Simulation summary

Crystal, Symmetry, System, Method, Remark, Result
amorphous In-Ga-Zn oxide (In:Ga:Zn = 3:1:1), -, "O atom (neighbours Zn at 2.00 Å (which has 4 O), In at 2.10 Å (5 O), In at 2.16 Å (6 O), In at 2.53 Å (6 O)), defect-free, quenched sample 4", r2SCAN ΔSCF, not checked against measurements; a learned potential made the glass, O 1s BE shift vs. mean O BE of the defect-free film -0.20 eV
4H-silicon carbide, -, "Mn at the Si position, 1×10²⁰ defects per cm³ on Si k sites of the 4H polytype, +1 charge state, 2 unpaired electrons each, excluding scattering by free carriers, orientationally averaged", r2SCAN + T-matrix and Boltzmann transport, this method missed its lab check on dopants that give free carriers; the defect's scattering is probably a little low; leaves out scattering by the defect's spin or reorientation, reduction in lattice thermal conductivity at 300 K 44 %; extra thermal resistivity at T = 300 K 1.9 m K/kW
pair of neutral Ar and Tc atoms in vacuum, -, lowest-energy electronic state found, scalar-relativistic r2SCAN, -, energy of the next electron configuration found above the lowest at 0.25 Å separation 0.42 eV; energy of the next electron configuration found above the lowest at 0.35 Å separation 0.24 eV; energy of the next electron configuration found above the lowest at 0.4 Å separation 0.07 eV; energy of the next electron configuration found above the lowest at 0.45 Å separation 0.41 eV; energy of the next electron configuration found above the lowest at 0.5 Å separation 0.04 eV; energy of the next electron configuration found above the lowest at 0.8 Å separation 0.44 eV
amorphous InGaZnO_x (In/Ga/Zn molar ratio 2/3/1), -, "O atom (bonded to 2 Ga and 1 Zn; 3.05 Å from the defect) at an O vacancy (charge 0; the missing O was bonded to 1 In and 2 Ga; nearest metals In at 1.4 Å, Ga at 2.0 Å, Ga at 2.5 Å, Zn at 3.5 Å and Ga at 3.5 Å)", HSE06 on r2SCAN geometries, such values missed their lab check; a learned potential made the glass, C_Q (e²qQ/h) of ¹⁷O 5.54 MHz
acid-base equilibrium [TiO(OH)₃]⁻ + H₂O ⇌ H⁺ + [TiO(OH)₄]²⁻ in water, -, -, r2SCAN-D4/SMD//B3LYP-D4 with no outer waters and a literature proton hydration energy, the same calculation in ωB97M-V/SMD missed its lab check; the method's mean absolute error on like measurements is 4.0 log units, acidity constant pK_a at 25 °C 19.3
an N vacancy near the interface of Si3N4 on Si(001), -, "3.2 Å into the amorphous Si3N4 from interface 1, at a site bonded to 3 Si", HSE06, one site in one model, "total spin magnetisation in charge state +1 0.00 μ_B; d(Si–Si), shortest across the vacancy in the +1 charge state 2.58 Å"
single vacancy at the (311) surface of face-centered cubic iridium, -, "ideal unreconstructed surface, larger cell, N_sites = 165", RPBE, not checked against measurements, E^f with respect to bulk 0.54 eV
half-Heusler MgNiSb, F4̄3m, "Fuchs–Sondheimer p = 0, no grain-boundary scattering, averaged over orientations", RPBE + a Boltzmann size-effect model, not checked against measurements; its bulk resistivity comes from a calculation that missed its lab check, resistivity at 295 K for a film thickness of 5 nm 20.1 μΩ·cm; resistivity at 295 K for a film thickness of 10 nm 15.1 μΩ·cm; resistivity at 295 K for a film thickness of 20 nm 12.4 μΩ·cm; resistivity at 295 K for a film thickness of 50 nm 10.8 μΩ·cm
gallium nitride, -, "Fe at an interstitial site, charge +1, spin 3/2, about C3v symmetry, nucleus: Ga with 4 N at 1.94 to 1.95 Å, 4.04 Å from the atom with the most spin, mean of 3 alike", PBEsol on HSE06 geometries, the isotropic part lacks core polarization, ⁶⁹Ga isotropic hyperfine coupling 40.5 MHz; axial hyperfine coupling constant b of ⁶⁹Ga (with A∥ = a + 2b) 1.94 MHz
conversion of adsorbed MoF₂ and adsorbed hydrogen into adsorbed MoF and adsorbed HF on Mo(321), -, -, r2SCAN+rVV10//rev-vdW-DF2, "the same calculation in rev-vdW-DF2 missed its lab check; the path may rise further; only an estimate, as no saddle converged", activation energy relative to the separately adsorbed reactants 2.11 eV
AlN(0001) slab with a mixed top termination of 75% Al–NH₂ and 25% Al–NH₃, -, "F atom (no bond to the surface; accepting 3 H bonds from N) of reacted XeF2 (split into Xe (with no bond to the surface), F (with no bond to the surface) and F (on Al)), at a coverage of 1.00/nm²", HSE06 ΔSCF on r2SCAN+rVV10 geometries, "its lab check passed, but had no case like this; the slab has an unscreened polarization field; the slab's own field lowers the top's lines by roughly 0.55 eV against the substrate's; other products may be lower", "EB(F 1s) (adsorbate-free surface E_vac = 0, calibrated to one experimental line) 686.01 eV"
the transition state of the gas-phase reaction Hf(CH3O)(MeCp)2(CH3) + HOSiH2OSiH2OH → Hf(OSiH2OSiH2OH)(MeCp)2(CH3) + CH3OH, -, singlet path; second reactant: a molecular model of a pair of neighbouring silanols; surface modeled: silica, ωB97X-D3(BJ), -, forming H–O bond length 1.23 Å; Mayer's bond order for the nascent hydrogen-oxygen bond 0.41
SiCl₂I₂* dissociation to SiClI₂* + Cl* over Si-terminated TiSi(210) (lattice constants b < c < a), -, -, harmonic transition-state theory on rev-vdW-DF2, this method missed its lab check on barriers; it probably has a faster way to split; no saddle was found on the path, "log10 of the reverse rate constant in s⁻¹ at 300 °C, per site at unit coverages 4.3; log10 of the reactive uptake coefficient per gas-surface collision at T = 300 °C 0.0"
"Ti adatom on free-standing 1H-WS₂ monolayer with a WS_6 vacancy, one W removed with all six nearest S", -, "adatom at its adsorption site, supercell with 74 sheet atoms", r2SCAN+rVV10, -, "top filled electronic level, measured from the vacuum level on the side where the atom sits -5.74 eV; LUMO energy relative to the vacuum level on the atom's side -5.41 eV"
conversion of adsorbed Rh(CH₃)F₅ and adsorbed hydrogen into adsorbed RhF₅ and adsorbed CH₄ on Rh(111), -, -, rev-vdW-DF2, this method puts whole depositions too far uphill, "reaction energy E_rxn, non-interacting separate adsorbates -0.55 eV"
gaseous GeH2Me2, -, name: dimethylgermane, B2GP-PLYP-D3(BJ)//ωB97X-D3(BJ), not checked against measurements, vertical ionization energy 10.68 eV; adiabatic ionization energy 9.58 eV